r²SCAN+U run on SrFeTeO6 in P-31c, No. 163 finished: effective valence band density of states (300 K) = 9.6e+19 cm^-3, ΔE to next VB (same spin) = 0.00 eV, energy distance to the opposite-spin VBM = 0.95 eV
r²SCAN run on Y2Ag2US6 in C2/m, No. 12 finished: effective valence band density of states (300 K) = 2.5e+20 cm^-3, ΔE to next VB (same spin) = 0.05 eV, energy distance to the opposite-spin VBM = 1.14 eV
r²SCAN+rVV10 run on Tl2UPu2Se6 in C2/m, No. 12 finished: effective valence band density of states (300 K) = 5.2e+19 cm^-3, ΔE to next VB (same spin) = 0.24 eV, energy distance to the opposite-spin VBM = 0.91 eV
r²SCAN run on double perovskite Sr2YbSbO6 finished: effective valence band density of states (300 K) = 1.4e+20 cm^-3, ΔE to next VB (same spin) = 0.00 eV, energy distance to the opposite-spin VBM = 0.45 eV
r²SCAN run on Ba4CuRe2O12 in C2/m finished: effective valence band density of states (300 K) = 7.6e+20 cm^-3, ΔE to next VB (same spin) = 0.28 eV, energy distance to the opposite-spin VBM = 0.21 eV
r²SCAN run on Li2USnSe4 in P2/m, No. 10 finished: effective valence band density of states (300 K) = 5.4e+19 cm^-3, ΔE to next VB (same spin) = 0.04 eV, energy distance to the opposite-spin VBM = 0.01 eV
r²SCAN+U run on MgV4O4(PO4)4 in P-1, No. 2 finished: effective valence band density of states (300 K) = 9.5e+19 cm^-3, ΔE to next VB (same spin) = 0.11 eV, energy distance to the opposite-spin VBM = 1.42 eV
r²SCAN+rVV10 run on C16H20CuN14 in P-1, No. 2 finished: effective valence band density of states (300 K) = 5.8e+20 cm^-3, ΔE to next VB (same spin) = 0.24 eV, energy distance to the opposite-spin VBM = 0.15 eV
r²SCAN+U run on ZrWO4 in I41/amd finished: effective valence band density of states (300 K) = 4.1e+20 cm^-3, ΔE to next VB (same spin) = 0.00 eV, energy distance to the opposite-spin VBM = 1.16 eV
r²SCAN+rVV10 run on BaCmCl5 in C2/c, No. 15 finished: effective valence band density of states (300 K) = 2.9e+19 cm^-3, ΔE to next VB (same spin) = 0.31 eV, energy distance to the opposite-spin VBM = 0.22 eV
r²SCAN run on Na3EuF7 in Cm finished: effective valence band density of states (300 K) = 4.4e+20 cm^-3, ΔE to next VB (same spin) = 0.00 eV, energy distance to the opposite-spin VBM = 0.15 eV
r²SCAN+U+rVV10 run on RbNiCoCl6 in P312 finished: effective valence band density of states (300 K) = 5.2e+20 cm^-3, ΔE to next VB (same spin) = 0.00 eV, energy distance to the opposite-spin VBM = 0.27 eV
r²SCAN+rVV10 run on KPuS2 in R-3m, No. 166 finished: effective valence band density of states (300 K) = 1.2e+19 cm^-3, ΔE to next VB (same spin) = 0.52 eV, energy distance to the opposite-spin VBM = 2.13 eV
r²SCAN+U run on rutile VO2 in P42/mnm, No. 136 finished: effective valence band density of states (300 K) = 1.1e+20 cm^-3, ΔE to next VB (same spin) = 0.00 eV, energy distance to the opposite-spin VBM = 0.85 eV
r²SCAN+rVV10 run on C32H26CoF6N4O6 in P-1, No. 2 finished: effective valence band density of states (300 K) = 3e+20 cm^-3, ΔE to next VB (same spin) = 0.08 eV, energy distance to the opposite-spin VBM = 0.58 eV
r²SCAN+U+rVV10 run on CsYMnI6 in P312 finished: effective valence band density of states (300 K) = 2.4e+20 cm^-3, ΔE to next VB (same spin) = 0.00 eV, energy distance to the opposite-spin VBM = 0.27 eV
r²SCAN+U run on LaMnFeO5 in Pbam, No. 55 finished: effective valence band density of states (300 K) = 2.5e+19 cm^-3, ΔE to next VB (same spin) = 0.09 eV, energy distance to the opposite-spin VBM = 0.66 eV
r²SCAN+U run on BaGa2UBr8 in P2/m, No. 10 finished: effective valence band density of states (300 K) = 4.8e+19 cm^-3, ΔE to next VB (same spin) = 0.24 eV, energy distance to the opposite-spin VBM = 0.07 eV
r²SCAN+rVV10 run on C10H6CuN4O4 in P21/c, No. 14 finished: effective valence band density of states (300 K) = 4.5e+20 cm^-3, ΔE to next VB (same spin) = 0.00 eV, energy distance to the opposite-spin VBM = 0.67 eV
r²SCAN+rVV10 run on LaPuH2I4 in P-6m2 finished: effective valence band density of states (300 K) = 8.4e+20 cm^-3, ΔE to next VB (same spin) = 0.15 eV, energy distance to the opposite-spin VBM = 1.28 eV
r²SCAN+U+rVV10 run on KSrVCl6 in P-31c finished: effective valence band density of states (300 K) = 8.8e+20 cm^-3, ΔE to next VB (same spin) = 0.00 eV, energy distance to the opposite-spin VBM = 0.91 eV
r²SCAN run on Y2CuPdO6 in P21/c, No. 14 finished: effective valence band density of states (300 K) = 7.4e+19 cm^-3, ΔE to next VB (same spin) = 0.00 eV, energy distance to the opposite-spin VBM = 0.58 eV
r²SCAN+U run on Mn3ClF5 in Cmmm, No. 65 finished: effective valence band density of states (300 K) = 2.4e+20 cm^-3, ΔE to next VB (same spin) = 0.04 eV, energy distance to the opposite-spin VBM = 0.40 eV
r²SCAN run on Na6CuF8 in I4/mmm, No. 139 finished: effective valence band density of states (300 K) = 9.8e+20 cm^-3, ΔE to next VB (same spin) = 1.17 eV, energy distance to the opposite-spin VBM = 0.72 eV
r²SCAN+U run on Mn7(PO4)6 in P-1, No. 2 finished: effective valence band density of states (300 K) = 3.7e+20 cm^-3, ΔE to next VB (same spin) = 0.00 eV, energy distance to the opposite-spin VBM = 0.23 eV
r²SCAN run on Ba2NpVO6 in Fm-3m, No. 225 finished: effective valence band density of states (300 K) = 4e+20 cm^-3, ΔE to next VB (same spin) = 0.00 eV, energy distance to the opposite-spin VBM = 0.16 eV
r²SCAN run on Li3TiF8 in Cmcm, No. 63 finished: effective valence band density of states (300 K) = 3.7e+20 cm^-3, ΔE to next VB (same spin) = 0.06 eV, energy distance to the opposite-spin VBM = 0.05 eV
r²SCAN run on Pa3NpN7 in Cmcm, No. 63 finished: effective valence band density of states (300 K) = 9.5e+20 cm^-3, ΔE to next VB (same spin) = 0.00 eV, energy distance to the opposite-spin VBM = 0.15 eV
r²SCAN+U run on Ti2WO6 in C2/m, No. 12 finished: effective valence band density of states (300 K) = 9.9e+18 cm^-3, ΔE to next VB (same spin) = 0.80 eV, energy distance to the opposite-spin VBM = 2.22 eV
r²SCAN+rVV10 run on K2CaNpSe4 in P2/m, No. 10 finished: effective valence band density of states (300 K) = 3.7e+19 cm^-3, ΔE to next VB (same spin) = 0.05 eV, energy distance to the opposite-spin VBM = 0.33 eV
r²SCAN+U run on NaSrFeF6 in P212121, No. 19 finished: effective valence band density of states (300 K) = 1.5e+21 cm^-3, ΔE to next VB (same spin) = 0.00 eV, energy distance to the opposite-spin VBM = 0.86 eV
r²SCAN run on Ba2NpF8 in C2/m finished: effective valence band density of states (300 K) = 1.9e+21 cm^-3, ΔE to next VB (same spin) = 0.10 eV, energy distance to the opposite-spin VBM = 2.16 eV